When the reaction Al-O + HBr → Al-Br + H-O of one molecule with one Al-O bond in Al₃O₃N (amorphous) (at one 1.95 Å bond picked for a low transition state, with the attacked Al bonded to 4 O and 1 N, and the leaving O to 3 Al at angles of 109° and 138° to the bond) is calculated with PBE0-D3(BJ) on r²SCAN+rVV10 geometries (remark: a learned potential made the glass; the molecule falls apart with no barrier), the theoretical supercell band gap at Γ in the product state is 5.63 eV.
When the reaction Ge-Ge + NH3 → Ge-NH2 + H-Ge of one molecule with one Ge-Ge bond in GeSe (amorphous) (at one 2.6 Å bond picked as typical, with the attacked Ge bonded to 3 Se and 1 Ge, and the leaving Ge to 2 Se and 1 Ge at angles of 94° and 103° to the bond) is calculated with PBE0-D3(BJ) on r²SCAN+rVV10 geometries (remark: a learned potential made the glass; the attacked bond doesn't fully break), the theoretical Γ-point band gap of the cell at the transition state is 1.98 eV and the theoretical supercell band gap at Γ in the product state is 1.97 eV.
We ran PBE0-D3(BJ) on r²SCAN+rVV10 geometries on the reaction Si-N + HCl → Si-Cl + H-N of one molecule with one Si-N bond in Hf₂Si₂O₅N₂ (amorphous) (at one 1.7 Å bond picked for a low transition state, with the attacked Si bonded to 3 O and 1 N, and the leaving N to 2 Si and 2 Hf at angles of 88°, 121° and 142° to the bond) (remark: a learned potential made the glass) and found that its theoretical Eg(Γ) before the molecule arrives is 4.96 eV and its theoretical zone-centre energy gap of the cell before the neighbouring molecule reacts is 4.99 eV.
When the reaction S-S + CH3OH → S-OCH3 + H-S of one molecule with one S-S bond in GeS₂ (amorphous) (at one 2.05 Å bond picked as typical, with the attacked S bonded to 1 S and 1 Ge, and the leaving S to 1 S and 1 Ge at an angle of 93° to the bond) is calculated with r²SCAN+rVV10 (remark: a learned potential made the glass; the highest of 2 saddles), the theoretical Γ-point band gap of the cell at the transition state is 0.99 eV.
When the reaction B-O + HBr → B-Br + H-O of one molecule with one B-O bond in B/P co-doped amorphous silica (3 B and 2 P per 14 Si, Si₂₈B₆P₄O₇₅ supercell) (at one 1.37 Å bond picked for a low transition state, with the attacked B bonded to 3 O, and the leaving O to 1 B and 1 Si at an angle of 118° to the bond) is calculated with PBE0-D3(BJ) on r²SCAN+rVV10 geometries (remark: the glass is a bond-switching model; the attacked bond doesn't fully break), the theoretical Γ-point band gap of the cell at the transition state is 6.23 eV and the theoretical supercell band gap at Γ in the product state is 6.40 eV.
We ran PBE0-D3(BJ) on r²SCAN+rVV10 geometries on the reaction Si-H + HBr → Si-Br + H2 of one molecule with one Si-H bond in amorphous SiCN:H with a hydrogen content of 21 at.% (simulation cell Si₄₆N₃₂C₂₆H₂₈) (at one 1.49 Å bond picked for a low transition state, with the attacked Si bonded to H at 1.49, N at 1.77, C at 2.01 and C at 2.08 Å, and the leaving H to 1 Si) (remark: the glass is a bond-switching model; this glass's gap and easiest reactions may be those of defects) and found that its theoretical Eg(Γ) before the molecule arrives is 3.19 eV.
We ran PBE0-D3(BJ) on r²SCAN+rVV10 geometries on the reaction As-As + HF → As-F + H-As of one molecule with one As-As bond in As₂Se₃ (amorphous) (at one 2.51 Å bond picked as typical, with the attacked As bonded to 2 Se and 1 As, and the leaving As to 2 Se and 1 As at angles of 94° and 101° to the bond) (remark: a learned potential made the glass; the highest of 3 saddles; a higher saddle may lie on the way) and found that its theoretical Γ-point band gap of the cell at the transition state is 2.47 eV.
When the reaction Si-O + HF → Si-F + H-O of one molecule with one Si-O bond in amorphous CaMgSi2O6 (at one 1.62 Å bond picked for a low transition state, with the attacked Si bonded to 4 O, and the leaving O to 1 Si and 2 Mg at angles of 110° and 120° to the bond) is calculated with PBE0-D3(BJ) on r²SCAN+rVV10 geometries (remark: a learned potential made the glass; the highest of 2 saddles; the attacked bond doesn't fully break), the theoretical Γ-point band gap of the cell at the transition state is 6.57 eV.
We ran PBE0-D3(BJ) on r²SCAN+rVV10 geometries on the reaction La-O + HBr → La-Br + H-O of one molecule with one La-O bond in amorphous La2O3 (at one 2.48 Å bond picked as typical, with the attacked La bonded to 7 O, and the leaving O to 4 La at angles of 93°, 98° and 103° to the bond) (remark: a learned potential made the glass; the molecule falls apart with no barrier; the attacked bond doesn't fully break) and found that its theoretical supercell band gap at Γ in the product state is 5.47 eV.
We ran PBE0-D3(BJ) on r²SCAN+rVV10 geometries on the reaction C=C + HBr → C(Br)-CH of one molecule with one C=C bond in hydrogenated amorphous carbon (a-C:H) with 36% H (modelled as C96H54) (at one 1.34 Å bond picked as typical, with the attacked C bonded to 1 H and 2 C, and the double bond's other C to 3 C at angles of 114° and 123° to the bond) (remark: the glass is a bond-switching model; the molecule is no longer intact at the start) and found that its theoretical zone-centre energy gap of the cell before the neighbouring molecule reacts is 1.92 eV.
We ran PBE0-D3(BJ) on r²SCAN+rVV10 geometries on the reaction Si-O + H2 → Si-H + H-O of one molecule with one Si-O bond in a-SiO_x with x = 1.75 (simulation cell: Si₄₀O₇₀) (at one 1.63 Å bond picked as typical, with the attacked Si bonded to 3 O and 1 Si, and the leaving O to 2 Si at an angle of 144° to the bond) (remark: the glass is a bond-switching model) and found that its theoretical Eg(Γ) before the molecule arrives is 6.75 eV, its theoretical zone-centre energy gap of the cell before the neighbouring molecule reacts is 6.74 eV, its theoretical Γ-point band gap of the cell at the transition state is 6.37 eV and its theoretical supercell band gap at Γ in the product state is 6.74 eV.